Computed values

| formula | space group | functional | result | measured |
|---|---|---|---|---|
| VPt8 | I4/mmm | r²SCAN | V atomic magnetic moment μ(V) 0.58 Bohr magnetons | - |
| Gd3(SeO3)4F | P63mc | r²SCAN | Gd atomic magnetic moment μ(Gd) 6.89 Bohr magnetons | - |
| cubic MoFeSr2O6 | - | r²SCAN | Fe atomic magnetic moment μ(Fe) 3.74 Bohr magnetons; Mo atomic magnetic moment μ(Mo) -0.29 Bohr magnetons; O atomic magnetic moment μ(O) 0.09 Bohr magnetons | - |
| C8H12CoN2O4S | Pmc21, orthorhombic | r2SCAN+rVV10 | Co atomic magnetic moment μ(Co) 2.55 Bohr magnetons | - |
| Ba4Ir2O9 | P-3m1 | r²SCAN | Ir atomic magnetic moment μ(Ir) 0.80 Bohr magnetons | - |
| 1T-VSe2 | P-3m1, trigonal | r2SCAN+rVV10 | V atomic magnetic moment μ(V) 1.23 Bohr magnetons; Se atomic magnetic moment μ(Se) -0.13 Bohr magnetons | - |
| cubic perovskite SrFeO3 | Pm-3m | r²SCAN | Fe atomic magnetic moment μ(Fe) 3.21 Bohr magnetons; O atomic magnetic moment μ(O) 0.14 Bohr magnetons | ordered moment 2.7 μB (cubic perovskite, for Fe, spiral order, near-stoichiometric oxygen), ordered moment 0.3 μB (for O, approximate value, neutron diffraction) |
| Co2MnAl | Fm-3m | r²SCAN | Co atomic magnetic moment μ(Co) 0.85 Bohr magnetons; Mn atomic magnetic moment μ(Mn) 2.86 Bohr magnetons; Al atomic magnetic moment μ(Al) -0.10 Bohr magnetons | - |
| RuMgSr2O6 | C2/m, monoclinic | r²SCAN | Ru atomic magnetic moment μ(Ru) 1.07 Bohr magnetons | - |